Compound, Space group, Case, Functional, Remark, Specific surface energy [J m-2], lab value
GaInMgTe4 (100) surface, No. 82, -, r2SCAN+rVV10, -, 0.53, -
RhSF (102) surface, No. 131, -, DFT-r2SCAN, perhaps lowered by a distortion, 0.85, -
B2 RuV (210) surface, -, -, DFT-r2SCAN, -, 2.77, -
BaLuYSn2Se, Amm2, (001) surface, r2SCAN+rVV10, -, 0.62, -
Cu2NiAl, F-43m, "(111) surface, no spin", DFT-r2SCAN, -, 1.96, -
ordered Na0.5Li0.5ScTe2 (10-12) surface, No. 164, -, r2SCAN+rVV10, -, 0.54, -
ordered Hf0.5Zr0.5C (001) surface, No. 141, -, DFT-r2SCAN, -, 1.78, -
HfGe7Se16 (100) surface, No. 81, -, r2SCAN+rVV10, -, 0.48, -
AlZn2PN4 (112) surface, No. 82, -, DFT-r2SCAN, may be polar, 2.69, -
Ti2GaAl, P4/mmm, (110) surface, DFT-r2SCAN, -, 1.70, -
SrBa2As4 (100) surface, No. 43, -, r2SCAN+rVV10, -, 0.62, -
Mg8PbAg16Ge7Se32 (110) surface, No. 81, -, DFT-r2SCAN, may be polar, 0.42, -
HfSr2GeO6 (103) surface, No. 87, -, DFT-r2SCAN, -, 1.34, -
(NH4)6Tl3Mg8RuF27, P1, (100) surface, DFT-r2SCAN, -, 0.64, -
LiB4N4, C2/m, (001) surface, r2SCAN+rVV10, -, 0.37, -
Cu2Sr5O8 (112) surface, No. 139, -, r2SCAN+U, -, 1.05, -
AlGeVO5 (010) surface, No. 62, -, DFT-r2SCAN, -, 0.83, -
Ru2NbGe, I4/mmm, (102) surface, DFT-r2SCAN, -, 1.94, -
BeCdS2 (100) surface, No. 33, -, r2SCAN+rVV10, -, 0.62, -
Bi4SnRh4Sb3 (001) surface, No. 1, -, r2SCAN+rVV10, -, 1.05, -
Ge7Si9, P1, (10-1) surface, DFT-r2SCAN, may be polar, 1.39, -
AlGaMg (100) surface, No. 62, -, DFT-r2SCAN, -, 0.83, -
cubic GaAs (311) surface, -, -, DFT-r2SCAN, -, 0.90, "GaAs (F-43m): surface energy 0.76 J/m² ((110) face, fracture surface energy)"
Nb6Ni16Ge3As4, I4/mmm, "(001) surface, no spin", DFT-r2SCAN, -, 1.71, -
RhNiTbAs2 (101) surface, No. 129, spin-restricted, DFT-r2SCAN, -, 1.10, -
WSe, P63/m, (21-30) surface, DFT-r2SCAN, -, 0.05, -
Zn19S18 (0001) surface, No. 156, -, DFT-r2SCAN, may be polar, 0.82, -
Ga5CoTm (101) surface, No. 123, spin-restricted, DFT-r2SCAN, -, 1.40, -
Co2FeB (201) surface, No. 62, -, DFT-r2SCAN, -, 2.63, -
Ni2LaB2C (213) surface, No. 139, spin-restricted, DFT-r2SCAN, -, 1.61, -
GaMo3Si5 (001) surface, No. 42, -, DFT-r2SCAN, -, 2.17, -
RaCN2 (11-23) surface, No. 166, -, r2SCAN+rVV10, -, 0.49, -